Calculated properties

formula, space group, case, method, remark, result
trimethyl(pyrrolidino)silane adsorbed on amorphous SiO2 with 4.1 OH per nm², -, "coverage 0.69 per nm², reacted: SiC7H18N (with H from the surface, unbound)", rev-vdW-DF2//r2SCAN+rVV10, "the same calculation in r2SCAN+rVV10 missed its lab check; one small patch, and a learned potential made the glass; the surface is metastable, as it has a lower form; other products may be lower", reactive adsorption energy from the gas (negative if exothermic) -1.20 eV
the reaction cyclo[C(CH2CH3)(SiI3)CHCHCHCH]* → (EtCp)* + SiI3* on Ni/Si-terminated NiSi(111), -, -, RPBE//rev-vdW-DF2, not checked against measurements, reaction energy (each species adsorbed separately) -1.34 eV
4H-silicon carbide, "P6₃mc, hexagonal", "Bi substitutional on Si (Bi_{Si}), 4H phase, defect on the Si h site, charge state +1, without free-carrier scattering, orientationally averaged", r2SCAN + T-matrix and Boltzmann transport, "this method missed its lab check on dopants that give free carriers; the defect's scattering is probably a little low; rough, as it's largely extrapolated to long waves", lattice thermal conductivity at 300 K (1e21 defects/cm³) 37.6 W/(m K)
surface reaction Ru(cyclo[CCHCHCHCHCH])(chd)(ads) → Ru(chd)(ads) + cyclo[CCHCHCHCHCH](ads) on Ru(10-11), -, "chd: 1,3-cyclohexadiene", RPBE//rev-vdW-DF2, -, activation barrier from the adsorbed reactant 0.63 eV
dissociative electron capture by gaseous AsHBr to give AsBr⁻ and atomic hydrogen, -, -, PBE0-D3(BJ)//ωB97X-D3(BJ), not checked against measurements, thermochemical threshold energy at 0 K 1.36 eV
the reaction Al(CH3)2Cl* → Al(CH3)2* + Cl* on Al/Ni-terminated NiAl(110) precovered with 12.8 Al per nm², -, 0.94 nm² cell, r2SCAN+rVV10//rev-vdW-DF2, the same calculation in rev-vdW-DF2 missed its lab check on clean surfaces' barriers; further bonds break past the saddle, "activation barrier from the adsorbed reactant 0.36 eV; energy of the transition state relative to the gas-phase reactant -0.89 eV; energy of the transition state less that on the clean surface, both relative to the gas 0.27 eV"
amorphous SiO2 with one OH group to six Si (modelled as Si36O75H6), -, "one Xe atom, at one cell's lowest site, centred 3.08 Å from the nearest atom of the undisturbed glass, closest contact Xe to O 3.21 Å, at rest", r2SCAN+rVV10, the glass is a bond-switching model, Bader charge of Xe 0.05 e; largest displacement of an atom of the glass 0.28 Å; strain energy of the glass 0.09 eV
one adsorbed Rh atom at a B-type step (triangular microfacet) of Rh(111) with an alternating Rh–Al step edge, -, -, transition-state theory on r2SCAN+rVV10 with PBEsol's prefactor, "this method missed its lab check on barriers; the adatom is metastable, as it's lower once it enters or rearranges the surface; the slab's magnetism may be an artefact; the added element's arrangement is assumed", rate per path of hopping along the step's foot (25 °C) 46 s⁻¹; rate per path of hopping along the step's foot (100 °C) 5900 s⁻¹; rate per path of hopping along the step's foot (250 °C) 1.5e+06 s⁻¹; rate per path of hopping along the step's foot (400 °C) 3.2e+07 s⁻¹
SiCl₄ on the clean wurtzite ZnO(10-10) surface, -, "not dissociated, surface concentration 0.75E14 cm-2", r2SCAN+rVV10, "at best metastable, as a reacted form is lower in r2SCAN+rVV10", shortest bond from adsorbate Cl to surface Zn 2.69 Å; largest change in Si-Cl bond length on adsorption -0.024 Å
amorphous Ga-Zn oxide (Ga:Zn = 2:1), -, "O atom (bonded to 2 Ga and 1 Zn; 3.95 Å from the defect) at an O vacancy holding one H (charge +1; as H on metal; the missing O was bonded to 2 Ga and 1 Zn; nearest metals Ga at 1.8 Å, Zn at 2.0 Å, Ga at 2.5 Å, Zn at 3.1 Å and Ga at 3.3 Å)", LAK on r2SCAN geometries, such values missed their lab check; a learned potential made the glass, quadrupole coupling C_Q of ¹⁷O 5.72 MHz
tetragonal Zr₂Cd, "I4/mmm, tetragonal", r2SCAN lattice parameters and atomic positions, HSE, -, "product ρλ of resistivity and mean free path (constant mean free path, along a) 13.1 ×10⁻¹⁶ Ω m²; product ρλ of resistivity and mean free path (constant mean free path, along c) 20.1 ×10⁻¹⁶ Ω m²; product ρλ of resistivity and mean free path (constant mean free path, from the conductivity's mean over directions) 14.8 ×10⁻¹⁶ Ω m²"
5-layer stack of WS2 in AbA BcB AbA BcB CaC stacking, -, "stacking order: bottom → top, anions: uppercase", HSE06 on r2SCAN+rVV10 geometries, not checked against measurements, calculated band gap 1.7 eV
low-density non-crystalline InGaZnO₄ (mass density 5.24 g/cm³), -, "Ga atom (neighbours O at 1.81, 1.82, 1.90 and 1.90 Å; nearest metal Ga at 2.98 Å), pristine, quenched model 5", HSE06 ΔSCF on r2SCAN geometries, not checked against measurements; a learned potential made the glass, core-level Ga 2p binding-energy shift (relative to its element's mean in the defect-free film) 0.02 eV
gas-phase dissociative ionization e⁻ + Al(CH2Ph)Cl2 → AlCl2⁺ + CH2Ph + 2 e⁻, -, -, r2SCAN-D4//ωB97X-D3(BJ), not checked against measurements, thermochemical threshold energy at 0 K 10.67 eV
amorphous WO₃ (a proxy for native W oxide) versus amorphous SiO₂ at OH surface densities of 4.1 and 4.1 nm⁻² respectively, -, "initial uptake of dicarbonyl(cyclopentadienyl)(ethyl)ruthenium with no inhibitor, p_precursor = 10 Pa", transition-state theory on optB88-vdW//r2SCAN+rVV10 (no better than guessing on published processes), "r2SCAN+rVV10 missed its lab check on sticking probabilities; first steps on ideal surfaces, not a film's selectivity; one patch of a glass that a learned potential made; the slab has a lower form; this approach missed its lab check on selectivity; uptake on SiO2 is rough; uptake on oxidised W may be too low", log10 of the uptake rate on oxidised W over that on SiO2 (150 °C) 0.5; log10 of the uptake rate on oxidised W over that on SiO2 (250 °C) 0.5; log10 of the uptake rate on oxidised W over that on SiO2 (350 °C) 0.4
bare Ge(001)-2×1 surface, -, "reaction 2 Bi (top layer) → Bi2(g) + a dimer vacancy (desorption of a group V dimer) at the two atoms of one dimer (bare Bi and bare Bi), A = 2.56 nm² per surface cell", r2SCAN+rVV10, not checked against measurements, reaction energy (to the separated products) 5.35 eV
elementary step Mo(PF₂)(PF₃)* + * → Mo(PF₃)* + PF₂* on Mo(110), -, -, RPBE//rev-vdW-DF2, -, activation barrier from the adsorbed reactant 0.23 eV
monoclinic P21/c HfO₂ with 3.12% cation-site Ca doping and 1.56% of O sites vacant for charge compensation, -, "in-plane cell vectors of the polar phase's (111) plane scaled by +2% biaxial strain, own orientation of lowest energy, one special quasi-random Hf₃₁CaO₆₃ cell", r²SCAN, not checked against measurements, energy relative to the polar Pca21 film -13.2 meV per formula unit
pristine W(110), -, "reaction Ta(NMe2)5 → Ta(NMe2)4* + NMe2* (Ta(NMe2)5 = pentakis(dimethylamido)tantalum) at a full inhibitor layer of aniline (bound by aniline → C6H6N* + ½ H2; 2.0 per nm²), less one molecule per cell,, A = 1.48 nm² per cell", r2SCAN+rVV10, -, reacting Ta-N distance at the transition state 3.34 Å; reacting N-W distance at the transition state 2.13 Å
Ru(acac)2(CO)2 adsorbed on Al-terminated RuAl(100), -, acac: acetylacetonate, rev-vdW-DF2, this method missed its lab check, "adsorption energy (negative if bound) -4.07 eV; formation energy (against Ru(s), CH4(g), H2O(g) and H2(g)) 10.34 eV"
an adlayer of MeCp on Ir(111), -, 1.61 nm² cell, r2SCAN+rVV10//rev-vdW-DF2, not checked against measurements, "mean formation energy per adsorbate (0.6 per nm², against CH4(g) and H2(g)) 4.49 eV; mean formation energy per adsorbate (1.2 per nm², against CH4(g) and H2(g)) 4.60 eV; mean formation energy per adsorbate (1.9 per nm², against CH4(g) and H2(g)) 4.70 eV; mean formation energy per adsorbate (2.5 per nm², against CH4(g) and H2(g)) 4.79 eV; mean formation energy per adsorbate (3.1 per nm², against CH4(g) and H2(g)) 5.44 eV"
short-circuited RuO₂(101)/wz-AlN(0001)/RuO₂(101) heterostructure with each electrode terminated by its O plane, -, "8 cation planes thick, rutile RuO2 strained to fit the film, single domain, at the interface that the polarization points toward", r2SCAN+rVV10, not checked against measurements; an electrode reconstructed; an interface reacted, distance from the film's outermost cations to the electrode's first plane 1.66 Å; buckling of the electrode's first plane 0.08 Å; Bader charge of the nearer half of the electrode -6.46 e/nm²; mean Bader charge of the film's outermost N -2.37 e; greatest height of the film's N beyond its outermost cations -0.41 Å
amorphous In-Ga-Zn oxide (In:Ga:Zn = 1:1:2), -, "Zn atom (bonded to 4 O; 3.63 Å from the defect) at an O vacancy holding two H (charge +2; as one H on metal and a hydroxyl; the missing O was bonded to 1 In and 3 Zn; nearest metals Zn at 2.0 Å, Zn at 2.0 Å, In at 2.1 Å, Zn at 2.4 Å and Zn at 3.6 Å)", r²SCAN, such values missed their lab check; a learned potential made the glass, quadrupole coupling C_Q of ⁶⁷Zn -36.4 MHz; field-gradient asymmetry η 0.73
the gas-phase reaction Ni(CH2CHCH2)Cp → Ni + cyclo[CH(CH2CHCH2)CHCHCHCH], -, -, optB88-vdW//PBE0-D3(BJ), not checked against measurements; a ground state's spin is unsure, reaction enthalpy at 298 K 403.4 kJ/mol
ferroelectric o-phase (Pca21) Hf₀.₅Zr₀.₅O₂ (111) layer between two grounded Ru (0001) contacts, -, "cation-ordered monodomain film of 6 cation layers, hcp Ru strained to the film lattice, sharp interfaces, P relative to cubic fluorite, top interface with 1/2 excess H per terminal cation, P toward the bottom electrode", r2SCAN+rVV10, the same calculation in HSE06 missed its lab check, electron barrier (interface that the polarization points away from) 1.89 eV; electron barrier (interface that the polarization points toward) 2.03 eV; hole barrier (interface that the polarization points away from) 2.68 eV; hole barrier (interface that the polarization points toward) 2.55 eV
interstitial O₂ in amorphous In-Ga-O (In:Ga = 1:2), -, "charge -2, as a peroxide ion, with O bonded to Ga at 1.92 Å, and O bonded to Ga at 1.99 Å, Ga at 2.01 Å", r²SCAN, a learned potential made the glass, "O-O bond length 1.471 Å; highest harmonic wavenumber of the defect's atoms, with the host held 894 cm-1; mean Bader charge of that O -0.71 e"
Al(N(CH₃)₂)(C₂H₅)₂ adsorbed on Al/Sc-terminated Al₃Sc(111), -, -, r2SCAN+rVV10//rev-vdW-DF2, the same calculation in rev-vdW-DF2 missed its lab check on binding energies, harmonic free energy of adsorption at 10 Pa (200 °C) -0.43 eV; harmonic free energy of adsorption at 10 Pa (300 °C) -0.11 eV; harmonic free energy of adsorption at 10 Pa (400 °C) 0.20 eV
formation of Si(OH)₂(GeH₃)(SiH₃) and H₂ from H₂O and SiH(OH)(GeH₃)(SiH₃) in aqueous solution, -, "1 M in pure H2O, no dissociation, no explicit solvent waters", PBE0-D3(BJ)/SMD//B3LYP-D4, checked against only a few measurements, Gibbs energy of reaction at 25 °C -66.7 kJ/mol
a-InGaZnO (In:Ga:Zn = 2:1:2), -, "O atom (neighbours Zn at 1.90 Å (which has 3 O), In at 2.21 Å (4 O), In at 2.27 Å (4 O), In at 2.37 Å (6 O); 2.87 Å from the defect) at an O vacancy (charge +1; the missing O was bonded to 1 In and 3 Zn; nearest metals In at 2.2 Å, Zn at 2.2 Å, Zn at 2.3 Å, Zn at 2.5 Å and Zn at 3.7 Å)", r²SCAN, not checked against measurements; a learned potential made the glass; it may ionize in a larger cell; this form is never the stable one in HSE06, isotropic ¹⁷O hyperfine coupling -95.0 MHz; principal ¹⁷O hyperfine value (smallest in size) -84.0 MHz; principal ¹⁷O hyperfine value (middle in size) -85.0 MHz; principal ¹⁷O hyperfine value (largest in size) -115 MHz
SiO₂ over Si₃N₄ (model #2), -, N atom (bonded to 3 Si at 1.69 to 1.97 Å; 2.0 Å from the defect's centre; 0.6 Å into the amorphous Si3N4 from the interface) at a Si dangling bond (backed by three N) (charge -1; 2.5 Å into the amorphous Si3N4 from the interface) in a stack, HSE06 ΔSCF, atoms' shifts narrowly missed their lab check; one small model of the interface, core-level N 1s binding-energy shift (relative to the same atom without the defect) -1.65 eV
(0001) graphite surface, -, "one impact of a neutral 48 eV Ar atom, at normal incidence, aiming point 0.1 Å from the center of the largest gap between surface atoms, line of incidence 1.32 and 1.36 Å from two surface C atoms, substrate at 0 K, depths relative to the highest substrate atom, positive into the substrate", r2SCAN molecular dynamics, "one trajectory, not a mean", distance from the projectile to its nearest atom (at 57 fs) 2.68 Å; distance from the projectile to its nearest atom (at 74.9 fs) 2.52 Å; distance from the projectile to its nearest atom (at 86.1 fs) 2.77 Å; distance from the projectile to its nearest atom (at 96.7 fs) 3.09 Å; distance from the projectile to its nearest atom (at 107.6 fs) 3.63 Å
"clean, distorted cubic TaN(100) surface", -, "O atom (bonded to C, and to Ta of the surface; O-C 1.20 Å, O-surface Ta 2.27 Å; one of 2 alike) of intact adsorbed Mo(CO)6, θ = 0.65 nm⁻²", r2SCAN+rVV10, "the thin slab distorts; the surface is metastable, as it has a lower form", height above the adsorbate-free surface's top heavy atom 1.6 Å